Computed values

PBE predicts that trigonal Pt$_{4}$O$_{4}$SeS$_{3}$ (space group P3m1) (remark: doubtful: it includes the strain energy of another functional's geometry) has a ΔH$_{f}$ of -0.34 eV per atom.
r²SCAN gives tetragonal In$_{3}$AsP$_{2}$ (space group P4mm) (remark: doubtful: it includes the strain energy of another functional's geometry) a ΔH$_{f}$ of -0.08 eV per atom.